Within r2SCAN+rVV10 shifted to the HSE06 gap, K₂ScP₂S₇ [P-1, No. 2] is found to have a zero-frequency electronic refractive index of 2.17, an ion-clamped dielectric constant of 4.71, a n at 589 nm of 2.27, a long-wavelength birefringence of 0.119, a refractive-index anisotropy at 589 nm of 0.141 and a reciprocal dispersive power of 15. Within r2SCAN shifted to the HSE06 gap, CuCmO₂ [R-3m, No. 166] is found to have a zero-frequency electronic refractive index of 2.13, an ion-clamped dielectric constant of 4.53, a n at 589 nm of 2.21, a long-wavelength birefringence of 0.127, a refractive-index anisotropy at 589 nm of 0.153 and a reciprocal dispersive power of 18.